First-principles data

the reaction Al(CH3CH(CH2)CH3)2* → Al(CH3CH(CH2)CH3)* + CH3CH(CH2)CH3* on Al-terminated θ-CuAl2(001) was studied in r²SCAN+rVV10//rev-vdW-DF2 (remark: the same calculation in rev-vdW-DF2 missed its lab check), where its activation barrier from the adsorbed reactant equals 0.08 eV. MoO2Cl2 adsorbed on a full inhibitor layer of butanoic acid (bound by nPrCOOH + NH2* → C4H7O2* + NH3; 4.3 per nm²), less one molecule per cell, on amorphous Si<sub>3</sub>N<sub>4</sub> with 4.3 NH<sub>2</sub> and 4.3 NH per 100 Å² of surface (1.16 nm² cell) was studied in r²SCAN+rVV10 (remark: one patch of a glass that a learned potential made; the slab has a lower form), where its shortest distance from the molecule's Mo to an inhibitor's O equals 2.32 Å, its height of the precursor's Mo above the undisturbed layer's top heavy atom equals -0.9 Å and its net Bader charge of the adsorbed molecule equals -0.08 e. one added water molecule (whole or as two hydroxyls) in amorphous InGaZnO4 (at a site beside a void where it rests at charge 0 as two hydroxyls, with O bonded to Zn at 1.92 Å, In at 2.11 Å, Zn at 2.24 Å, and O bonded to Ga at 1.96 Å, Zn at 2.17 Å, Ga at 2.20 Å, Fermi level at the conduction band minimum, against water vapour) was studied in HISS (remark: a learned potential made the glass; not checked against measurements, and a related check on crystals missed; without dispersion; one site in one model), where its formation energy (charge 0) equals -1.07 eV. Within HISS, Ir at an interstitial site (Ir<sub>i</sub>) in quartz (silica) [P3<sub>2</sub>21] (net spin 0 μB at charge -1 and 1 μB at charge -2, in a metastable form at charge -2) (remark: one vibration describes it poorly; from an extrapolated curve; such barriers missed their lab check, and real ones can be far lower) is found to have a Marcus capture barrier (electron capture at charge -1) of 0.41 eV. A substitutional Sb dopant adjacent to N at an interstitial site (Sb<sub>Si</sub>–N<sub>i</sub>) in diamond cubic silicon [Fd-3m] (charge +1, spin 1/2, about Cs symmetry, nucleus: Si with 1 N at 1.73 Å and 2 Si at 2.29 Å, with the most spin) was studied in DFT-HSE06 (remark: sensitive to the k-mesh), where its net spin on the atom (in its Voronoi cell) equals 0.422 electrons, its net s spin on the atom (in its PAW sphere) equals 0.019 electrons, its net p spin on the atom (in its PAW sphere) equals 0.147 electrons and its net d spin on the atom (in its PAW sphere) equals 0.002 electrons. Within transition-state theory on rev-vdW-DF2//r²SCAN+rVV10, RuO4 adsorbed on a full inhibitor layer of benzotriazole (bound by benzotriazole → C6H4N3* + ½ H2; 4.7 per nm²) on bare Cu(111) slab (1.48 nm² cell) (remark: not checked against measurements; it binds more strongly between the inhibitors; the adsorbed precursor is ionized, so this holds only at about one per cell; with estimated vibrations) is found to have a Arrhenius activation energy of molecular desorption (250 °C) of 0.51 eV, a log10 of the rate constant of molecular desorption in s⁻¹ (150 °C) of 9.3, a log10 of the rate constant of molecular desorption in s⁻¹ (250 °C) of 10.5 and a log10 of the rate constant of molecular desorption in s⁻¹ (350 °C) of 11.3. The reaction Ru(tmm)(CO)3 → Ru(tmm)(CO)2* + CO (Ru(tmm)(CO)3 = tricarbonyl(trimethylenemethane)ruthenium) at a full inhibitor layer of aniline (bound by aniline + OH* → C6H6N* + H2O; 2.3 per nm²) on hydroxylated m-ZrO<sub>2</sub>(-111) with 4.5 bridging OH/nm² (1.33 nm² cell, gas at 10 Pa) was studied in transition-state theory on optB88-vdW//r²SCAN+rVV10 (remark: not checked against measurements; other bonds change too; with estimated vibrations), where its log10 of the net rate per site in s⁻¹, ignoring competing reactions (150 °C) equals -13.8, its log10 of the net rate per site in s⁻¹, ignoring competing reactions (250 °C) equals -11.3 and its log10 of the net rate per site in s⁻¹, ignoring competing reactions (350 °C) equals -9.6. Bis(cyclopentadienyl)dimethylhafnium adsorbed on a full inhibitor layer of butanethiol (bound by BuSH + OH* → C4H9S* + H2O; 3.3 per nm²) on a-HfO<sub>2</sub> with an OH site density of 6.7 sites/nm² (1.19 nm² cell, gas at 10 Pa) was studied in transition-state theory on ωB97M-V//r²SCAN+rVV10 (remark: not checked against measurements; one patch of a glass that a learned potential made; with estimated vibrations), where its log10 of the equilibrium fractional coverage by the intact molecule, ignoring reactions (250 °C) equals -6.4. Within r²SCAN+rVV10, a freestanding MoS<sub>2</sub> monolayer with adsorbed HCOOH (coverage 0.72 per nm², intact) is found to have a net Bader charge on the adsorbate of -0.02 e and a vacuum level shift on adsorption of -0.04 eV. free-standing wz-GaN(0001) (bulk space group P6_3mc, thickness of 2 cation layers) (2×2 cell, with 1 × (N³⁻ added on the positive face and N³⁻ taken off on the negative face) per 35 Å² cell, faces named by its polarization as cut) was studied in HSE06 on r²SCAN+rVV10 geometries (remark: not checked against measurements; the film left that phase as it relaxed, and what it became depends on the search; the phase may yet survive in DFT; the k-mesh can miss a band edge), where its ionisation energy (polarization's positive face) equals 5.33 eV, its ionisation energy (polarization's negative face) equals 5.85 eV, its electron affinity (polarization's positive face) equals 2.88 eV, its electron affinity (polarization's negative face) equals 3.41 eV and its computed band gap (counting any surface states) equals 2.45 eV. Within RPBE//r²SCAN+rVV10, an inhibitor layer of (dimethylamino)dimethyl(3,3,3-trifluoropropyl)silane (bound by SiMe2(C2H4CF3)(NMe2) → SiC7H15NF3* + ½ H2) on bare Ru(0001) slab (1.57 nm² cell) (remark: r2SCAN+rVV10 missed its lab check on layers' densities and losses) is found to have a reaction energy per added molecule (from 0 to 0.6 per nm²) of 0.81 eV, a reaction energy per added molecule (from 0.6 to 1.3 per nm²) of 1.36 eV, a reaction energy per added molecule (from 1.3 to 1.9 per nm²) of 1.77 eV and a reaction energy per added molecule (from 1.9 to 2.5 per nm²) of 2.86 eV. MoOCl4 adsorbed on a full inhibitor layer of acetylacetone (enol) (bound by Hacac → C5H7O2* + ½ H2; 2.7 per nm²), less one molecule per cell, on bare W(110) slab (1.48 nm² cell) was studied in transition-state theory on rev-vdW-DF2//r²SCAN+rVV10 (remark: not checked against measurements; with estimated vibrations), where its Arrhenius activation energy of molecular desorption (400 °C) equals 5.29 eV, its log10 of the rate constant of molecular desorption in s⁻¹ (250 °C) equals -33.0, its log10 of the rate constant of molecular desorption in s⁻¹ (400 °C) equals -21.6 and its log10 of the rate constant of molecular desorption in s⁻¹ (550 °C) equals -14.4. W at the Si position (WSi) in NiSi (nickel monosilicide) [Pnma] was studied in LAK + defect scattering theory (remark: not checked against measurements), where its residual resistivity in the dilute limit (averaged over directions) equals 44.5 μΩ cm per at.%. Within scalar-relativistic PBE0, an isolated neutral S–Ta atom pair (lowest electronic state found, relative to the separate atoms) (remark: not checked against measurements) is found to have an interaction energy (0.25 Å apart) of 10786.7 eV, an interaction energy (0.3 Å apart) of 6860.2 eV, an interaction energy (0.35 Å apart) of 4584.2 eV, an interaction energy (0.4 Å apart) of 3178.2 eV, an interaction energy (0.45 Å apart) of 2246.8 eV and an interaction energy (0.5 Å apart) of 1609.8 eV. A (210)-oriented surface of TiSi (titanium monosilicide) [Pnma] (outer planes as cut: Si2/Si2/Ti2/Ti2 at depths of 0.0/1.6/1.8/2.3 Å, axes: 6.5 × 3.6 × 5.0 Å) was studied in r²SCAN+rVV10//rev-vdW-DF2 (remark: not checked against measurements), where its surface energy (at mid-range chemical potentials) equals 2.38 J/m². the gas-phase reaction SiH2I2 → SiH2I + I was studied in CCSD(T)//PBE0-D3(BJ) (remark: not checked against measurements), where its reaction enthalpy at 298 K equals 296.9 kJ/mol. Within transition-state theory on r²SCAN+rVV10, the reaction C4H10N* → C4H8 + NH2* at a full inhibitor layer of butylamine (bound by BuNH2 → C4H10N* + ½ H2; 5.9 per nm²) on bare Mo(110) slab (1.54 nm² cell) (remark: this method missed its lab check on layers' densities and losses; a lower path may exist; the loss may only thin the layer; with estimated vibrations) is found to have a log10 of the net rate per site in s⁻¹, ignoring competing reactions (150 °C) of -6.6, a log10 of the net rate per site in s⁻¹, ignoring competing reactions (250 °C) of -2.1, a log10 of the net rate per site in s⁻¹, ignoring competing reactions (350 °C) of 0.9 and a log10 of the net rate per site in s⁻¹, ignoring competing reactions (450 °C) of 2.9. the reaction [Mn(H<sub>2</sub>O)<sub>6</sub>]²⁺ + C<sub>5</sub>H<sub>7</sub>O<sub>2</sub>⁻ ⇌ [Mn(C<sub>5</sub>H<sub>7</sub>O<sub>2</sub>)(H<sub>2</sub>O)<sub>4</sub>]⁺ + 2 H<sub>2</sub>O in aqueous solution (ligand, in any protonation state: acetylacetonate) was studied in PBE0-D3(BJ)/SMD//B3LYP-D4 with 12 explicit outer waters (remark: the same calculation in ωB97M-V/SMD missed its lab check; the method's mean absolute error on like measurements is 2.2 log units), where its log10 of the binding constant at 25 °C equals 8.0.